Calculated properties

* SrCaCdSb2 (Cmc21): HSE magnetic moment 0.00 μB/atom
* Be2PdS3 (P42/mmc), temperature: 300, bands: hse06, carriers: holes, doping: 19: derived from HSE06 and from r2SCAN's bands fitted to HSE06's (with spin-orbit coupling) computed band gap with spin-orbit coupling 2.52 eV
* KZrS2 (R-3m): r2SCAN+rVV10 formation energy -1.78 eV/atom
* Li2SiN2 (I-42d): r²SCAN density 2.57 g/cm³, cohesive energy 4.55 eV/atom
* BaZnAsH (P4/nmm): r²SCAN volume 21.3 Å³/atom
* Li3Al (Pm-3n): the learned potential PET-MAD, at its own relaxed structure and not DFT's volume in a learned potential, at its own relaxed structure 17.45 Å³ per atom, formation energy in a learned potential, at its own relaxed structures -0.021 eV per atom, energy above rivals in a learned potential, at its own relaxed structures 115 meV per atom
* CaIr3B4 (P63/m): GGA-PBEsol volume 10.9 Å³/atom
* caesium metaarsenite (CsAsO2) (I-4): HSE computed least direct gap 4.69 eV
* GaAl3O6 (R3): DFT-LDA depth of absorption at 30.4 nm by TDDFT 19.1 nm, depth of absorption at 58.4 nm by TDDFT 5.6 nm, reflectance at 30.4 nm by TDDFT 1.05 %, reflectance at 58.4 nm by TDDFT 28.4 %
* SrSc2Te4 (P2/c): r2SCAN+rVV10 magnetic moment 0.00 μB/atom
* Ba2(CN2)Br2 (C2/m), temperature: 300: Boltzmann equation in PET-OMAD, on a structure that the potential relaxed and DFT didn't mean lattice thermal conductivity at 300 K by the Boltzmann equation in a learned potential 1.87 W/(m K), lattice thermal conductivity in its best direction at 300 K by the Boltzmann equation in a learned potential 2.22 W/(m K), lattice thermal conductivity in its worst direction at 300 K by the Boltzmann equation in a learned potential 1.55 W/(m K), ratio of the best direction's lattice thermal conductivity to the worst's at 300 K by the Boltzmann equation in a learned potential 1.43, mean lattice thermal conductivity with one isotope of each element at 300 K by the Boltzmann equation in a learned potential 1.88 W/(m K), mean width of the phonons, as a share of their frequency, at 300 K by the Boltzmann equation in a learned potential 3.5 %
* ScIr3C (Pm-3m): r2SCAN, from the optical spectrum plasma energy of the free electrons 2.14 eV